DFT results

crystal	space group	system	theory	remark	result
AlGa3In3As7	No. 160	-	r2SCAN	-	density ρ 5.203 g/cm³; average nearest-neighbor distance 2.499 Å; lattice constant a 4.141 Å; lattice parameter c 71.25 Å; ⟨d_NN⟩ (As site, 4-fold coordination) 2.540 Å
Mg3Cd3Se5Te	P3m1	-1.6% uniaxial strain along [0001]	HSE06	without LO-TO splitting	highest-frequency Γ mode without LO–TO splitting 313 cm^-1